Crystal, System, Functional, Remark, Intensity-weighted band center in the harmonic approximation [cm⁻¹], Harmonic wavenumber after deuteration (H → D) [cm⁻¹]
low-cristobalite SiO2(101) (single-silanol coverage: 4.9 nm⁻²), "band of the antisymmetric deformation of CH3 bonded to C (2 modes per cell) at the reacting site after the step O-MoCl4* + AlEt3 → O-MoEtCl3* + AlEt2Cl (earlier: MoCl5 binds at O-H and loses Cl as HCl), simulation cell of 1.6 nm²", r2SCAN+rVV10, such values missed their lab check in r2SCAN+rVV10; the product may have lower forms, 1473, 1060